Simulation summary

crystal	space group	system	theory	remark	result	experimental value
CrMnRh4Al2	P4/mmm, no. 123	nickel replacing chromium (Ni_Cr), 1 in 4	N12	-	N(E) within ~0.4 eV of E_F 0.674 states/eV per atom; degree of spin polarisation around E_F 55.37 %; total magnetization of the cell 26.37 Bohr magnetons; maximum spin magnetic moment on a single atom 3.492 Bohr magnetons	-
AuAgSb(110) slab	F-43m, no. 216	4.5 Å film	DFT-PBEsol	-	γ_surf 0.7 J m⁻²	-
CsK11Ga12H12	P1, no. 1	far pair	HISS	doubtful	calculated energy gap between occupied and unoccupied states 0.179 eV	-
LaNiAu2	Cmcm, no. 63	-	DFT-PBEsol	-	B_0 119 GPa	-
cubic Cs2NaAlF6	Fm-3m	(110) surface, 12.1 Å film	BEEF-vdW	doubtful: it includes the strain energy of another functional's geometry	γ_surf 0.4 J m⁻²	-
GaAl3P2As2	P3m1	(11-20) surface, 9.8 Å film	PBEsol+D3	doubtful: it includes the strain energy of another functional's geometry	γ_surf 0.9 J m⁻²	-
wurtzstannite Cu2HgGeS4	-	selenium replacing sulfur (Se_S) (site 2 of 3), 1 in 16	PBEsol+D3	-	calculated largest eigenvalue gap in the neighborhood of the Fermi level 0.246 eV; calculated energy gap between occupied and unoccupied states 0.246 eV	undoped Cu2HgGeS4 (high-temperature orthorhombic, Pmn21): band gap 1.6 eV
Sn3O4(100) slab	Pbam, no. 55	18.2 Å film	DFT-HSE06	-	CBM depth below vacuum 4.0 eV	-
Rb4BeP2	R-3m	-	mBEEF	-	CBM effective mass 0.35 m0	-
ordered Cd0.25Zn0.75S0.5Te0.5(11-20) slab	P3m1, no. 156	8.3 Å film	DFT (LDA)	-	CBM depth below vacuum 4.1 eV	-
Fe4Co3NiB4	Amm2, no. 38	neutral boron vacancy (V_B), 36-atom cell	r2SCAN+rVV10	-	N(E) within ~0.4 eV of E_F 0.564 states/eV per atom; degree of spin polarisation around E_F -50.45 %; total magnetization of the cell 42.83 Bohr magnetons; maximum spin magnetic moment on a single atom 2.745 Bohr magnetons	-
NaCaLaF6	P3, no. 143	hafnium replacing lanthanum (Hf_La), 1 in 6	SevenNet-0 (machine-learned potential)	-	ΔE_sub 1.9 eV	-